Calculated properties

[SCAN] Ge7Si3 (R3m), neutral Ge-on-Si antisite (site 3 of 3), 40-atom cell, Ge-rich (remark: doubtful: it includes the strain energy of another functional's geometry): formation energy E_f = 0.0 eV
[LDA] orthorhombic ordered CsPbCl1.5Br1.5 (Amm2, no. 38): electron effective mass = 0.24 m_0
[PBEsol] (100) D0a TaNi3 surface, 8.5 Å thick film: work function = 4.7 eV
[optB88-vdW] trigonal LiTa2S4 (P-3m1, no. 164) (remark: doubtful: it includes the strain energy of another functional's geometry): E_f = -1.4 eV atom⁻¹
[PBE] (010) monoclinic Nb2V2CN3 surface (Cm, no. 8), 7.6 Å thick film: work function = 3.7 eV
[MACE-MPA-0 (machine-learned potential)] tetragonal ScCuP2 (P4/nmm, no. 129) (remark: without LO-TO splitting): top zone-centre optical mode = 287 1/cm
[PBEsol] (11-20) A-La2O3 surface, 7.8 Å thick film: mean distance to the closest neighbouring atom = 2.291 Å, distance between the top and bottom atomic planes of the slab = 5.949 Å, closest atom–atom distance = 2.213 Å
[MACE-MPA-0 (machine-learned potential)] monoclinic ordered MgGa0.5Al1.5O4 (C2/m, no. 12), neutral hydrogen interstitial, relative to the pure elements, supercell of 28 atoms: formation energy E_f = 1.7 eV
[HSE06] (11-20) AlN surface, 7.8 Å thick film: calculated band gap = 3.9 eV; vs measured: bulk AlN (P63mc): band gap 6.1 eV (direct)
[PBEsol] (001) cubic SnS2 surface (Fd-3m, no. 227), 7.8 Å thick film: surface formation energy = 0.4 J/m2
[LDA] monoclinic AlBN2 (Cm, no. 8): calculated band gap = 2.2 eV
[PBEsol] (100) o-HfO2 surface (Pca21, no. 29), 7.8 Å thick film (remark: doubtful: a label or description may not fit the structure that was computed): EA = 3.2 eV; vs measured: HfO2 (phase not stated): electron affinity 2.5 eV